First-principles data

1. Ti10CdIn (space group C2/m), -2% uniaxial strain along [100]: DFT-r2SCAN (remark: without LO-TO splitting) highest optical phonon frequency at Γ 266 cm^-1
2. W-Mo compound W3Mo5 (space group P4mm), lattice fixed to that of Ta3Mo5: AM05 computed E_gap 0.0 eV
3. BeZnTe2 (space group Pmn21), -2.4% uniaxial strain along [001]: r2SCAN0 computed lowest direct band-gap energy E_dir 3.380 eV
4. ZrVCu2Ge4 (space group P4mm): DFT-PBEsol bulk modulus B 138 GPa
5. Sn2Ge3S2Te3 (space group Cm), -0.5% uniaxial strain along [100]: DFT-PBEsol volume 25 Å^3/atom
6. YBiOS2 (space group Ima2): r2SCAN0 computed E_gap 3.3 eV
7. Mg1 Se2 Te2 Zn3 (space group Cm): DFT-r2SCAN ΔH_f -0.8 eV/atom
8. strontium platinum silver nitride Sr2PtAgN (space group P4/mmm): PET-OMAD-S (machine-learned potential) volume 22 Å^3/atom
9. Ag-Al compound AgAl5 (space group Pmmm): WC electronic density of states near the Fermi level (within about 0.2 eV) 0.371 states/eV per atom
10. potassium tin antimonide KSnSb (space group R3m): DFT-PBEsol ΔH_f -0.3 eV/atom
11. Mn4 S3 Se1 (space group Cm): DFT-HSE06 (remark: not the ground state) computed E_gap 1.9 eV
12. SrIn2Se4 (space group I422), on the lattice of CaIn2Se4: GW (G0W0@r2SCAN) computed lowest direct band-gap energy E_dir 3.166 eV